Crystal & Symmetry & Functional & Result \\
\hline
Li$_{3}$BS$_{3}$ & Pnma & r²SCAN & modulus of rigidity (G) 13 GPa; Young's modulus (Y) 34 GPa \\
AuBiSb (gold bismuth antimonide) & C2 & HSE06 with spin-orbit coupling & HSE06 energy gap without minus with spin-orbit interaction 0.00 eV \\
MnPd$_{5}$S (manganese palladium sulfide) & P4/mmm & r2SCAN+rVV10 & calculated bandgap 0.0 eV \\
Li-Cu-Sn compound LiCu$_{2}$Sn & P6$_{3}$/mmc & r²SCAN & mass per unit volume 6.98 g/cm^3; energy relative to competing phases 14 meV per atom; E$_{coh}$ 3.33 eV/atom; electronic DOS g(E$_{F}$) 0.21 per eV per atom \\